Computed values

We ran rev-vdW-DF2 on adsorbed AlCl3 on bare Pd(111) (non-dissociative adsorption, θ = 0.95 nm⁻²) and found that its shortest Al-Pd bond length between adsorbate and surface is 2.55 angstrom.